Calculated properties

Q: What does DFT (PBEsol) give for cubic Y3AlO (Pm-3m, No. 221)?
A: The density of states within about 0.4 eV of the Fermi level is 0.542 states/eV per atom.

Q: What does rev-vdW-DF2 give for SrCa3Pd4Cu2Ge6 (Cm) (remark: doubtful: it includes the strain energy of another functional's geometry)?
A: The energy of formation is -0.6 eV/atom.

Q: What does DFT-LDA give for orthorhombic Ag3Au5Sn (Imm2, No. 44) (remark: doubtful: it includes the strain energy of another functional's geometry)?
A: The energy of mixing from Ag8Sn and Au8Sn in the I4/mmm structure is -45.05 meV/atom.

Q: What does PET-OMat-S (machine-learned potential) give for the neutral point defect Se_i in orthorhombic gallium(III) selenide (Imm2, No. 44) (45-atom cell, Se-rich)?
A: The defect formation energy is 1.3 eV.

Task: estimate the DFT (PBEsol) result for a neutral Sc vacancy (next to 4 Ag and 9 Sc) in Sc4RuAg (P4/mmm) (24-atom cell, from the pure elements).
Answer: defect formation energy 1.4 eV

Task: estimate the HSE06 hybrid DFT result for the (110) facet of monoclinic Ba4TeI4 (C2/m, No. 12) (9.2 Å film).
Answer: computed band gap 0.3 eV

Task: estimate the HSE06+D3(BJ) result for the neutral point defect S_Mo in hexagonal W3MoS8 (P-6m2, No. 187) (48-atom cell, from the pure elements) (remark: doubtful: it includes the strain energy of another functional's geometry).
Answer: defect formation energy 6.5 eV

Task: estimate the HSE06 hybrid DFT result for the point defect Y_V in tetragonal scheelite bismuth vanadate (25% Y).
Answer: mean distance from the doped site to its 4 nearest neighbours 2.206 Å and change in volume per atom 5.734 %

Task: estimate the r2SCAN meta-GGA result for the (001) facet of orthorhombic AuAg (Pmma, No. 51) (15.0 Å film) (remark: doubtful).
Answer: density of states within about 0.2 eV of the Fermi level 0.273 states/eV per atom

Q: What does HSE06 hybrid DFT give for MgScTiS4 (Imma)?
A: The density of states within about 0.4 eV of the Fermi level is 0.003 states/eV per atom and the largest spin moment on one atom is 0.875 μB.

Task: estimate the HLE16 result for the (11-20) surface of FrKCl2 (R-3m) (7.0 Å film).
Answer: electron affinity 1.5 eV

Q: What does HSE06 hybrid DFT give for the (100) facet of tetragonal YFePdSi2 (I-4m2, No. 119) (11.8 Å film)?
A: The density of states within about 0.2 eV of the Fermi level is 0.320 states/eV per atom, the spin polarisation near the Fermi level is 24.33 % and the largest spin moment on one atom is 2.926 μB.

Task: estimate the DFT-LDA result for the neutral point defect Va_B in tetragonal LiYB4H16 (P-42m, No. 111) (44-atom cell, from the pure elements) (remark: doubtful: it includes the strain energy of another functional's geometry).
Answer: defect formation energy 2.6 eV

Q: What does r2SCAN meta-GGA give for the neutral point defect Va_Pd in cubic CaPd3S4 (Pm-3n, No. 223) (32-atom cell, from the pure elements)?
A: The defect formation energy is 2.6 eV.

Task: estimate the RS-DDH result for rhombohedral Ca3GeN3 (R-3, No. 148).
Answer: computed gap between filled and empty levels 1.492 eV

Task: estimate the r2SCAN meta-GGA result for the point defect Al_Ag in rhombohedral silver indium selenide (R-3m, No. 166) (1 in 7).
Answer: lattice constant a 3.986 Å, lattice constant c 19.55 Å, mean distance from the doped site to its 6 nearest neighbours 2.674 Å and change in volume per atom -0.627 %

Task: estimate the EAM (force field) result for the (10-10) facet of trigonal TaMo5 (P-3m1, No. 164) (7.7 Å film).
Answer: surface energy 2.5 J/m2

Q: What does HSE06 hybrid DFT give for monoclinic Pt2NiCu2Al7 (Cm, No. 8)?
A: The energy of formation is -0.5 eV/atom.

Q: What does rMS-RPBEl give for a neutral Al vacancy (next to 8 Al and 6 Cr) in Cr3Al4 (I4/mmm) (35-atom cell) (remark: doubtful: the cells may be in different spin or electronic states, so their differences needn't come from the stated change)?
A: The density of states within about 0.4 eV of the Fermi level is 0.414 states/eV per atom, the spin polarisation near the Fermi level is -21.96 %, the net spin moment of the cell is 13.14 μB and the largest spin moment on one atom is 2.280 μB.

Task: estimate the DFT-LDA result for monoclinic Fe2PdNi6 (C2/m, No. 12).
Answer: net moment 1.1 μB/atom

Q: What does MACE-MPA-0 (machine-learned potential) give for the (100) facet of monoclinic NbPt6Ni2 (C2/m, No. 12) (16.5 Å film)?
A: The surface energy is 1.8 J/m2.

Q: What does r2SCAN meta-GGA give for the (11-20) facet of hexagonal VCoSi (P63mc, No. 186) (3.9 Å film)?
A: The density of states within about 0.2 eV of the Fermi level is 0.790 states/eV per atom.

Task: estimate the AM05 result for the point defect P_Bi in trigonal Y3Bi2S (P-3m1, No. 164) (1 in 8).
Answer: density of states within about 0.4 eV of the Fermi level 0.329 states/eV per atom

Q: What does GW (G0W0 from HSE06) give for the neutral point defect In_Al in orthorhombic In3AlAs4 (Amm2, No. 38) (32-atom cell)?
A: The computed widest gap near the Fermi level is 0.861 eV and the computed gap between filled and empty levels is 0.861 eV.

Q: What does r2SCAN meta-GGA give for Ti2MnRh2AuGa2 (P-4m2)?
A: The volume is 14 Å³/atom.

Task: estimate the HSEsol+SOC result for the (10-10) facet of hexagonal ScZrIn (P63/mmc, No. 194) (13.0 Å film) (remark: doubtful: the cells may differ in a second way, such as a distortion that only some of them made, so their differences needn't come from the stated change).
Answer: density of states within about 0.2 eV of the Fermi level 1.013 states/eV per atom

Q: What does SevenNet-0 (machine-learned potential) give for orthorhombic Zn2Ga3Al3 (Immm, No. 71) (remark: without LO-TO splitting)?
A: The top optical phonon is 174 cm-1.

Task: estimate the DFT (PBEsol) result for the point defect O_Br in rock-salt silver bromide (Fm-3m, No. 225) (1 in 16).
Answer: substitution energy 1.4 eV

Task: estimate the r2SCAN meta-GGA result for the (0001) surface of Ta5W2 (R-3m) (19.5 Å film).
Answer: density of states within about 0.2 eV of the Fermi level 1.027 states/eV per atom

Task: estimate the DFT (PBEsol) result for monoclinic Ta2CrFeRu2 (C2/m, No. 12).
Answer: net moment 0.2 μB/atom

Task: estimate the SevenNet-0 (machine-learned potential) result for the neutral point defect Au_Zn in cubic TiAuZn2 (Fm-3m, No. 225) (32-atom cell, from the pure elements).
Answer: defect formation energy -0.6 eV

Q: What does r2SCAN meta-GGA give for triclinic Lu4Sc2IrO12 (P1, No. 1)?
A: The energy of formation is -3.2 eV/atom.